At the DFT-r2SCAN level, the (20-1) surface of Fe7Ga3 [C2/m] shows a work function of 4.50 eV.

According to DFT-r2SCAN, Ti3MoRh [Cmcm] (remark: the magnetic order is undecided) has a largest atomic moment of 0.36 μB, a magnetisation of 0.00 T, a size of the spin polarisation at Fermi level of 0.00 % and a lead of parallel spins over the best other order of -4 meV per magnetic atom.

According to DFT-r2SCAN, HfPdGa [P-62m] has a net magnetic moment of 0.00 μB/atom.

According to r2SCAN+rVV10, RbCd2Cl5 [Cmcm] has a shear modulus of 12 GPa and a Young's modulus of 31 GPa.